Computed values

- rutile VO2 in P42/mnm: PBEsol DOS within ~0.2 eV of E_F 0.502 states/eV per atom, spin polarization near E_F 83.37 %, maximum site-projected spin moment 0.802 Bohr magnetons
- Rh3Te2 in Cmcm, #63: PBE DOS within ~0.2 eV of E_F 0.651 states/eV per atom
- TaNbWC3(110) in I4mm, #107, 8.8-Å-thick slab: MS2 DOS within ~0.2 eV of E_F 0.461 states/eV per atom
- LaRhSi3 in I4mm, #107: PBEsol DOS within ~0.2 eV of E_F 0.355 states/eV per atom
- TaTi in Pm-3m: PBE DOS within ~0.2 eV of E_F 2.070 states/eV per atom, ⟨v_F⟩ 3.596 10⁵ m/s
- HfTiN2(100) in P4/nmm, #129, 9.4-Å-thick slab: PBE DOS within ~0.2 eV of E_F 0.394 states/eV per atom
- NiPdGe2 in Pmn21, #31: LDA DOS within ~0.2 eV of E_F 0.284 states/eV per atom
- rutile-type WO2(110), 14.0-Å-thick slab: PBEsol DOS within ~0.2 eV of E_F 0.324 states/eV per atom